Computed values

With HSE06 ΔSCF on r²SCAN+rVV10 geometries, we obtain for a surface Ga atom (bonded to 3 O, and to C of the adsorbate; 1.8 Å below the adsorbate-free surface's top heavy atom) beside intact adsorbed CO on bare amorphous InGaZnO4 (coverage 0.86 per nm²) (remark: its lab check passed, but had no case like this; one small patch, and a learned potential made the glass; its calibration, in a metal, may not carry over; a bond of the surface opens) a binding energy Eb of the gallium 2p3/2 level with respect to the vacuum level of the surface without adsorbates (calibrated to one measured line) of 1122.96 eV.